Simulation summary

HISS gives Sr2Au3Ga6 (P-62m) a calculated band gap of 0.00 eV.

PET-OMat-S (machine-learned potential) gives Cl substituting for C in Ni3InC (R-3m) (1 in 7) a substitution energy of 1.00 eV.

DFT-PBEsol predicts that the (010) surface of InGa2BAs4 (Cm) (d_slab = 5.9 Å) has an ionization potential of 5.03 eV.

GAM gives Ge substituting for O in Ag3NO3Se (R3c) (1 in 12) (remark: doubtful: it includes the strain energy of another functional's geometry) a substitution energy of 1.58 eV.